Calculated properties

Formula & System & Functional & Workfunction [eV] \\
\hline
V4Mo & (0001) film, about 9 Å thick ({111} on the underlying cubic axes), with Nb for the outermost V & HSE06 & 3.16 \\